Computed values

ordered Mg0.25Cd0.75S0.5Se0.5 (R3m), (11-20) surface, d_slab = 10.5 Å / r2SCAN / electron affinity 4.02 eV
Ga4BP5 (R3m), (11-20) surface, d_slab = 7.4 Å / optB86b-vdW / electron affinity 4.42 eV
W2SnS5Te (Cm), atomically thin sheet, number of layers: 1 / HSE06 (remark: doubtful) / electron affinity 5.26 eV
GdSI, Cl at the S position in a sheet, 1 out of 12 / HISS / electron affinity 3.72 eV
CaIrO3-type MgGeO3, (110) surface, d_slab = 10.8 Å / PBEsol / electron affinity 4.43 eV
ordered Mg0.5Hg0.5Se (I-42d), (110) surface, d_slab = 4.2 Å / r2SCAN / electron affinity 3.79 eV
CdSn5Se6 (C2/m), (010) surface, 18.8 Å film / LAK / electron affinity 4.04 eV
LaCu2F6 (C2/m), (110) surface, 7.4 Å film / WC / electron affinity 5.41 eV
AcFBrI (R3m), atomically thin sheet, 2-layer stack / r2SCAN+D3(BJ) (remark: doubtful) / electron affinity 2.84 eV
Tl2HgSnTe4 (I-42m), (100) surface, d_slab = 8.4 Å / optB88-vdW / electron affinity 4.30 eV
CaSb (R3m), (11-20) surface, d_slab = 7.2 Å / r2SCAN / electron affinity 3.79 eV
GaAlNP (P3m1), (11-20) surface, d_slab = 3.5 Å / PBEsol+D3(BJ) / electron affinity 3.17 eV
NaCuZrTe3 (Pnma), (100) surface, 7.4 Å film / HISS / electron affinity 3.37 eV
HgPb2Br4 (C2/m), (110) surface, d_slab = 12.7 Å / HSEsol / electron affinity 3.83 eV
Fr2RbNbTe4 (I-42m), (100) surface, d_slab = 18.4 Å / PBEsol (remark: doubtful: the cells may differ in a second way, such as a distortion that only some of them made, so their differences needn't come from the stated change) / electron affinity 3.69 eV
KNa2P (Fm-3m), (110) surface, d_slab = 5.1 Å / PBEsol / electron affinity 2.14 eV
UAg2Tl2Se4 (C2/m), (010) surface, d_slab = 4.2 Å / BEEF-vdW / electron affinity 4.81 eV
TeAsCl, atomically thin sheet / r2SCAN (remark: doubtful) / electron affinity 3.46 eV
trigonal Li2ZrF6, (11-20) surface, d_slab = 7.5 Å / HISS / electron affinity 2.56 eV
NaHF2 (Pnnm), (001) surface, d_slab = 8.6 Å / LDA / electron affinity 1.81 eV
SnTiO3, neutral Ti vacancy in a sheet, 30-atom cell / PBEsol / electron affinity 5.18 eV
CdSnO2 (P21/m), (001) surface, 15.3 Å film / HSE06 / electron affinity 3.76 eV
ordered In0.8Ga0.2P0.8As0.2 (Imm2), (100) surface, d_slab = 8.2 Å / HSEsol / electron affinity 3.76 eV
SrAuAs (P6_3/mmc), (11-20) surface, d_slab = 4.5 Å / HISS / electron affinity 2.76 eV